Calculated properties

rhombohedral KYIn<sub>2</sub>Cl<sub>6</sub> (space group R3, No. 146), Cd<sub>In</sub> defect (site 2 of 2), 1 in 6 by r²SCAN → substitution energy 1.11 eV
Al2PAs (space group R3), Ge substituting for Al (site 3 of 4), 1 in 16 by MACE-MPA-0 (machine-learned potential) → substitution energy 0.79 eV
monoclinic ZrSn<sub>3</sub>Se<sub>8</sub> (space group P2/m, No. 10), As<sub>Se</sub> defect (site 1 of 3), 1 in 16 by r2SCAN+rVV10 (remark: doubtful: it includes the strain energy of another functional's geometry) → substitution energy 2.34 eV
K3PtH5 (space group P4/mbm), Li substituting for Pt, 1 in 4 by AM05 (remark: doubtful: it includes the strain energy of another functional's geometry) → substitution energy 3.29 eV
FeB-type TiSi (space group Pnma), Ag substituting for Si, 1 in 16 by HSE06 → substitution energy 2.88 eV
TaIrGe (space group F-43m), Ru substituting for Ir, 1 in 8 by GGA-PBEsol → substitution energy 1.27 eV
cubic TlPdF<sub>3</sub> (space group Pm-3m, No. 221), In<sub>Tl</sub> defect, 1 in 8 by r²SCAN → substitution energy 0.58 eV
cubic WAl<sub>12</sub> (space group Im-3, No. 204), Cu<sub>Al</sub> defect, 1 in 48 by GGA-PBEsol (remark: doubtful) → substitution energy 0.45 eV
rhombohedral Ga<sub>4</sub>Al<sub>2</sub>BP<sub>7</sub> (space group R3m, No. 160), Cd<sub>Ga</sub> defect (site 4 of 4), 1 in 16 by r²SCAN → substitution energy 1.90 eV
orthorhombic FeAl<sub>2</sub> (space group Fddd, No. 70), Rh<sub>Fe</sub> defect, 1 in 16 by r²SCAN (remark: doubtful) → substitution energy -3.82 eV
KTlCl2 (space group P4/mmm), Rb substituting for K, 1 in 8 by PBEsol+D3(BJ) (remark: doubtful: it includes the strain energy of another functional's geometry) → substitution energy -0.02 eV
In2Si2O7 (space group C2/m), Mn substituting for In, 1 in 6 by GGA-PBEsol → substitution energy 0.68 eV
monoclinic LaCu<sub>2</sub>Bi<sub>2</sub>S<sub>2</sub>O<sub>4</sub> (space group C2/m, No. 12), B<sub>S</sub> defect, 1 in 8 by rVV10 (remark: doubtful: it relaxed to a cell whose proportions differ from the given one's by over 8%) → substitution energy 2.38 eV
tetragonal In<sub>4</sub>AlAs<sub>4</sub>Sb (space group I-4m2, No. 119), Cd<sub>Al</sub> defect, 1 in 5 by HSE06 (remark: doubtful: it includes the strain energy of another functional's geometry) → substitution energy 1.19 eV
orthorhombic YRhAuAg (space group Pmmm, No. 47), Li<sub>Ag</sub> defect, 1 in 8 by HSE06 → substitution energy -0.27 eV
orthorhombic Ba<sub>2</sub>Mg<sub>4</sub>GaSn<sub>3</sub> (space group C222, No. 21), Cd<sub>Mg</sub> defect (site 2 of 3), 1 in 12 by r²SCAN → substitution energy 0.24 eV